DFT results

Within MACE-MPA-0 (machine-learned potential), the (10-10) surface of ScInN2 in R-3m (4.7 Å film) is found to have an E_surf of 1.75 J/m2.
hexagonal InNiTh(10-10) in P-62m (thickness t = 6.3 Å) was studied in r2SCAN, where its E_surf equals 1.52 J/m2.